First-principles data

compound; symmetry; method; vib. free energy (50 K) [meV per atom]; vib. free energy (100 K) [meV per atom]; vib. free energy (200 K) [meV per atom]; vib. free energy (298 K) [meV per atom]; vib. free energy (600 K) [meV per atom]; vib. free energy (1000 K) [meV per atom]
cubic CoMnCr₄S₈; F-43m, #216; r2SCAN; 46; 44; 33; 13; -90; -285
cubic ordered ZnTe₀.₁₂₅Se₀.₈₇₅; F-43m, #216; r2SCAN; 27; 22; 0.0; -33; -177; -428
orthorhombic ordered AgTe₀.₅S₀.₅; Cmc2₁, #36; r2SCAN+rVV10; 20; 12; -18; -59; -230; -516
monoclinic KEuSiS₄; P2₁, #4; r2SCAN; 38; 34; 15; -13; -143; -373
orthorhombic CrCl₂; Pnnm, #58; r2SCAN+U; 32; 27; 7; -24; -162; -404
monoclinic KBiP₂S₆; P2₁, #4; r2SCAN; 43; 39; 20; -8; -133; -358
tetragonal MgPt₅As; P4/mmm, #123; r2SCAN; 26; 21; -1; -35; -182; -436
monoclinic Ba₂VO₄; P2₁/c, #14; r2SCAN+U; 51; 47; 32; 7; -108; -317